Simulation summary

HSE06 + spin-orbit coupling gives Ca3SiO (Imma) a undoped conductivity over relaxation time (a, 300 K) of 1.9e-05 ×10¹⁸ per Ω m s, a undoped conductivity over relaxation time (a, 600 K) of 0.018 ×10¹⁸ per Ω m s, a undoped conductivity over relaxation time (a, 900 K) of 0.23 ×10¹⁸ per Ω m s, a undoped conductivity over relaxation time (b, 300 K) of 2.2e-05 ×10¹⁸ per Ω m s, a undoped conductivity over relaxation time (b, 600 K) of 0.020 ×10¹⁸ per Ω m s and a undoped conductivity over relaxation time (b, 900 K) of 0.24 ×10¹⁸ per Ω m s.